[DFT-HSE06] α-Al2O3, N_{O}-F_{O} pair, charge +1, spin 1/2, about C1 symmetry, nucleus: Al with 5 O at 1.87 to 1.99 Å and 1 N at 1.93 Å, 1.93 Å from the atom with the most spin (remark: the isotropic part lacks core polarization): principal ²⁷Al hyperfine value (smallest in size) = -10.3 MHz, principal ²⁷Al hyperfine value (middle in size) = -16.6 MHz, principal ²⁷Al hyperfine value (largest in size) = -16.7 MHz
[DFT-HSE06] aluminum nitride (AlN), Zn_{Al}-Ga_{Al} pair, charge 0, spin 1/2, about Cs symmetry, nucleus: Al with 4 N at 1.87 to 1.90 Å, 1.9 Å from the atom with the most spin (remark: the isotropic part lacks core polarization): principal ²⁷Al hyperfine value (smallest in size) = -21.4 MHz, principal ²⁷Al hyperfine value (middle in size) = -23.7 MHz, principal ²⁷Al hyperfine value (largest in size) = -24.3 MHz